Calculated properties

transition-state theory on optB88-vdW//r2SCAN+rVV10 predicts that Co(CO)3(NO) adsorbed on pristine Ru(0001) (in-plane cell area 1.01 nm²) (remark: not checked against measurements) has a Arrhenius activation energy of molecular desorption (250 °C) of 3.35 eV, a log10 of the rate constant of molecular desorption in s⁻¹ (150 °C) of -19.9, a log10 of the rate constant of molecular desorption in s⁻¹ (250 °C) of -12.2, a log10 of the rate constant of molecular desorption in s⁻¹ (350 °C) of -7.1 and a log10 of the rate constant of molecular desorption in s⁻¹ (450 °C) of -3.4.